DFT results

| Compound | Symmetry | System | Method | Remark | Result |
|---|---|---|---|---|---|
| ZnIn4P4Se | #160 | - | rMS-RPBEl | - | calculated E_g (direct) 0.864 eV |
| Ba4PBiO | #107 | - | rSCAN | - | conduction-band effective mass 0.24 m_e |
| ScHf3O2S2 | P3m1 | - | SevenNet-0 (machine-learned potential) | doubtful: it relaxed to a cell whose proportions differ from the given one's by over 8% | formation energy -1.94 eV/atom |
| VCu2 | Immm | on the lattice of VNi2 | DFT-r2SCAN | - | electronic density of states near the Fermi level (within about 0.2 eV) 0.710 states/eV per atom; ⟨v_F⟩ 2.894 10⁵ m/s |
| Sc2AlIn | Fm-3m | on the lattice of Sc2ZnIn | SevenNet-0 (machine-learned potential) | without LO-TO splitting | highest optical phonon frequency at Γ 169 cm-1 |
| Cs3KAu2AsP | #6 | (001) in-plane biaxial strain of +1% | DFT-PBEsol | - | lowest zone-center optical phonon frequency (negative if imaginary) 33.67 cm-1 |
| ZrAuIn | F-43m | - | GW (G₀W₀@HSE06) | - | calculated E_g (direct) 0.985 eV |
| Ga7As6N | #119 | - | PET-MAD-S 1.6+D3(BJ) (machine-learned potential) | - | lowest zone-center optical phonon frequency (negative if imaginary) 50.40 cm-1; lattice thermal conductivity at 300 K, averaged over x, y and z 8.873 W/m-K; phonon thermal conductivity κ_ph in the plane normal to c at 300 K 9.938 W/m-K; Tr(κ_L)/3 at 300 K with zero isotopic mass variance 8.946 W/m-K |
| GeS2 | #137 | under +2.4% shear between [100] and [001] | rev-vdW-DF2 | - | elastic strain energy 0.481 meV per atom; stress in shear 0.289 GPa |
| Nb6InSn | #200 | +1% uniaxial strain parallel to [001] | OFR2 | - | electronic density of states near the Fermi level (within about 0.2 eV) 1.491 states/eV per atom |
| Sn4SSe3 | #166 | - | LC-ωPBE+SOC | - | average volume per atom 26.5 Å³ per atom |
| CdTiTa | #129 | - | DFT-PBEsol | - | calculated E_gap 0.00 eV |